Computed values

r²SCAN run on spinel CdAl2O4 (space group Fd-3m) finished: calculated band gap = 3.41 eV
an optimally tuned hybrid with spin-orbit coupling run on K₂CdO₂ (space group Pbcn) finished: calculated band gap = 3.56 eV